Calculated properties

According to DFT-PBEsol, monoclinic barium arsenide (BaAs2) in P21/m (same cell size and shape as CaAs2) has a density of states within about 0.2 eV of the Fermi level of 0.169 states/eV per atom.
At the DFT (r2SCAN) level, tetragonal calcium lanthanum selenide (CaLaSe2) in P4/mmm shows a density of states within about 0.2 eV of the Fermi level of 0.334 states/eV per atom, a mean Fermi velocity of 7.012 10⁵ m/s, a Drude plasma energy (mean over directions) of 4.197 eV, a Drude plasma energy (in the basal plane) of 4.303 eV, a Drude plasma energy (along c) of 3.978 eV and a resistivity times mean free path, ρλ (mean over directions) of 20.71 10⁻¹⁶ Ω m².